| Compound | System | Theory | Sc 4s share of the extra electron's orbital in the relaxed anion [%] | Sc 3d share of the extra electron's orbital in the relaxed anion [%] | Share of the extra electron's orbital in the relaxed anion that lies outside the free atoms' occupied shells [%] | Root-mean-square radius of the extra electron's orbital in the relaxed anion [Å] |
|---|---|---|---|---|---|---|
| gaseous Sc(NMe2)2(OH) | name: bis(dimethylamido)(hydroxo)scandium | ωB97M-V//ωB97X-D3(BJ) | 37 | 28 | 30 | 2.7 |